Computed values

Calculations on MgLaNSe (P3m1) with r²SCAN yield an electronic permittivity of 5.88, a lowest optical vibration at Γ of 89 cm⁻¹ and a highest vibration at Γ, with the longitudinal shift of 644 cm⁻¹.
Calculations on PbSc2Se4 (Pnma) with r²SCAN yield an electronic permittivity of 10.04.
With r²SCAN, we obtain for Pb<sub>2</sub>BaP<sub>2</sub> (P-3m1) an electronic permittivity of 12.15.
With r²SCAN, we obtain for Tl2C2O4 (P21/c) an electronic permittivity of 4.16.
With r²SCAN, we obtain for VKO<sub>3</sub> (Pbcm) an electronic permittivity of 3.15, a lowest optical vibration of 42 cm⁻¹, a highest vibration at Γ, with the longitudinal shift of 1018 cm⁻¹ and a polar coupling factor 1/ε∞ − 1/ε0 of 0.236.
With r²SCAN, we obtain for AuCuH<sub>2</sub>S<sub>2</sub> (P2/c) an electronic permittivity of 5.74.
Calculations on CaO<sub>2</sub> (Pnma) with HSE06 yield an electronic permittivity of 2.97, a lowest optical vibration at Γ of 29 cm⁻¹ and a highest vibration at Γ, with the longitudinal shift of 960 cm⁻¹.
Calculations on Ti<sub>3</sub>Sr<sub>2</sub>Ba<sub>2</sub>GeO<sub>12</sub> (Pn-3m) with r²SCAN yield an electronic permittivity of 5.34, a lowest optical vibration at Γ of 83 cm⁻¹, a highest vibration at Γ, with the longitudinal shift of 793 cm⁻¹ and a mean frequency of the polar vibrations of 93 cm⁻¹.
With r²SCAN, we obtain for MoVRbO<sub>6</sub> (Cc) an electronic permittivity of 4.91, a lowest optical vibration of 26 cm⁻¹, a highest vibration at Γ, with the longitudinal shift of 952 cm⁻¹, a largest principal refractive index of 2.28 and a largest principal Born charge of Mo of 10.17 e.
With r²SCAN, we obtain for MgS<sub>3</sub> (Fdd2) an electronic permittivity of 5.97, a lowest optical vibration at Γ of 58 cm⁻¹ and a highest vibration at Γ, with the longitudinal shift of 456 cm⁻¹.
With r²SCAN, we obtain for TaCO<sub>4</sub> (Cmmm) an electronic permittivity of 3.42.
Calculations on Ca<sub>2</sub>ReO<sub>5</sub>CN (P1) with r²SCAN yield an electronic permittivity of 2.96.